Task: estimate the r²SCAN result for Re migration by the vacancy mechanism in IrO2 (space group P42/mnm) (on Ir's site, paired with a vacancy of Ir).
Answer: net Bader charge of the Re atom in the transition state 2.59 e, μ(Re) at the transition state 0.26 μB, saddle-point relaxation volume 6.0 Å3 and shortest Re-O interatomic distance at the saddle point 1.84 Å

Q: What does r²SCAN give for Re migration by the vacancy mechanism in TiSi2 (space group Cmcm) (on Ti's site, paired with a vacancy of Ti, axes a < c < b)?
A: The net Bader charge of the Re atom in the transition state is -0.58 e, the μ(Re) at the transition state is 0.05 μB, the saddle-point relaxation volume is 2.6 Å3, the shortest Re-Si interatomic distance at the saddle point is 2.50 Å and the shortest Re-Ti interatomic distance at the saddle point is 3.09 Å.